Computed values

We ran PET-OMAD-S (machine-learned potential) on MoCu (Pnma) and found that its formation enthalpy is 0.25 eV atom⁻¹.
We ran MACE-MPA-0 (machine-learned potential) on In2GaSbAs4 (I-42m) and found that its formation enthalpy is -0.11 eV atom⁻¹.
When MgSn2Bi2 (R-3m) is calculated with PBEsol, the formation enthalpy is -0.04 eV atom⁻¹.
We ran BLYP on BaSrPt (P4/nmm) and found that its formation enthalpy is -0.82 eV atom⁻¹.
We ran r2SCAN on Sc4Ga2O (I4/mmm) and found that its formation enthalpy is -1.37 eV atom⁻¹.
When Au$_{3}$Al (Immm) is calculated with r2SCAN, the formation enthalpy is -0.23 eV atom⁻¹.
When In$_{2}$Mg$_{2}$O$_{5}$ (P-3m1) is calculated with rev-vdW-DF2, the formation enthalpy is -2.10 eV atom⁻¹.
When Bi$_{2}$RuAlO$_{6}$ (R-3m) is calculated with rSCAN (remark: doubtful: it includes the strain energy of another functional's geometry), the formation enthalpy is -1.62 eV atom⁻¹.
We ran RPA@r2SCAN on NaAlSiSe$_{4}$ (I-4) and found that its formation enthalpy is -0.96 eV atom⁻¹.
When RuScRb2O6 (Fm-3m, No. 225) is calculated with LDA, the formation enthalpy is -2.12 eV atom⁻¹.
When SrAuNiBiSb (P4/nmm) is calculated with PBEsol, the formation enthalpy is -0.50 eV atom⁻¹.
We ran PBEsol on Pb$_{2}$Hg$_{3}$SnS$_{6}$ (P3m1) and found that its formation enthalpy is -0.29 eV atom⁻¹.